Computed values

lithium yttrium antimonide (Li3YSb2) (P-3m1, no. 164) | MS2 | electronic density of states near the Fermi level (within about 0.2 eV) 0.050 states/eV per atom
Ba-Ru compound BaRu (P63/mmc, no. 194) | LAK | electronic density of states near the Fermi level (within about 0.2 eV) 1.700 states/eV per atom | Fermi-surface average of v_F 3.058 10⁵ m/s
RbMoSeO6 (P312, no. 149), +2% uniaxial strain along [11-20] | AM05+U | electronic density of states near the Fermi level (within about 0.2 eV) 0.193 states/eV per atom
In2NAs (P-4m2, no. 115), -0.8% biaxial strain in the (001) plane | SCAN | electronic density of states near the Fermi level (within about 0.2 eV) 0.171 states/eV per atom | Fermi-surface average of v_F 2.905 10⁵ m/s